DFT results

Compound & Space group & Functional & E_form [eV atom⁻¹] \\
\hline
CoRu & No. 25 & MACE-MPA-0 (machine-learned potential) & 0.17 \\